Calculated properties

| Formula | Case | Method | Remark | Shortest N(adsorbate)-Sn(surface) bond length [angstrom] | Shortest Si(adsorbate)-O(surface) bond length [angstrom] | Largest change in silicon-nitrogen bond length on adsorption [angstrom] | Largest change in silicon-hydrogen bond length on adsorption [angstrom] | Largest change in carbon-nitrogen bond length on adsorption [angstrom] |
|---|---|---|---|---|---|---|---|---|
| SiH3(NMe2) adsorbed on bare rutile SnO2(110) | intact molecule, surface coverage 0.78 nm^-2 | r2SCAN+rVV10 | at best metastable, as a reacted form is lower in r2SCAN+rVV10 | 2.26 | 1.77 | 0.200 | 0.041 | 0.038 |